Compound & Case & Theory & Remark & Result \\
\hline
pristine monoclinic HfO2(-111) & surface Hf atom (bonded to 6 O, and to Cl of the adsorbate; 1.3 Å below the adsorbate-free surface's top heavy atom; one of 4 alike) beside reacted PCl3 (split into Cl2P (on Hf and O) and Cl (on Hf)), adsorbed at a surface density of 0.76 × 10¹⁴ per cm² & r2SCAN on r2SCAN+rVV10 geometries & other products may be lower & initial-state Bader charge of Hf (no core hole) 2.63 e; final-state Bader charge of Hf, including the core-hole charge 2.74 e; highest minus lowest initial-state Hf 4f7/2 core-level shift (CLS) among like atoms 0.49 eV \\
low-cristobalite SiO2(101) (single-silanol coverage: 4.9 nm⁻²) & band of the O-H stretch of hydrogen-bonded OH2 bonded to Mg (one mode per cell) at the reacting site before the step Mg-O-H* + Hf(NMe2)4 → Mg-O-Hf(NMe2)3* + HNMe2 (earlier: MgCp2 binds at O-H and loses Cp as CpH, then H2O replaces the grafted group's Cp with OH, releasing CpH), 1.6 nm² per periodic cell & DFT (PBEsol) & not checked against measurements; other bonds also changed, which the equation doesn't show & IR intensity per cell with the field normal to the surface 290 km/mol \\